## Rh deposition on a Rh(211) substrate by thermal ALD with sequential CpRh(η2-C2H4)2 and N2H4 exposures, doses: 10 Pa for 2 s then 100 Pa for 10 s, with 5 s purges
a mean-field microkinetic model on r2SCAN+rVV10//rev-vdW-DF2 (worse than guessing on published processes) results
remark: this model missed its lab check; every site acts as a step edge in the model; the precursor already loosens a ligand as it lands; the model has no sink for the precursor's carbon, so any that stays limits growth; the slab's lower magnetic state isn't used; no growth of Rh, with solid C favoured; that may be false, as this functional puts deposition too far uphill
net Rh atom uptake per ALD cycle at 100 °C: 0.00 atoms/nm²

## plasma-free, thermal ALD of MnP-type RhSi on its own Si-terminated (011) face (indexed with b < a < c), dosing RhH(PF3)4, next SiCl4 and finally H2, doses: 10 Pa for 2 s then 100 Pa for 10 s then 100 Pa for 10 s, with 5 s purges
a mean-field microkinetic model on rev-vdW-DF2 (worse than guessing on published processes) results
remark: this model missed its lab check; growth from the precursor alone may be false; no growth of RhSi; that may be false, as this functional puts deposition too far uphill; not yet steady
net Rh atom uptake per ALD cycle at 300 °C: 0.084 atoms/nm²
net Si atom uptake per ALD cycle at 300 °C: 0.085 atoms/nm²